Simulation summary

RPBE at r2SCAN's lattice run on diamond (carbon), boron on a lattice site paired with hydrogen in an interstitial position, charge state 0, C1 symmetry, close to Cs finished: bond length H-C (at the defect) = 1.166 Å, bond length B-H (at the defect) = 1.195 Å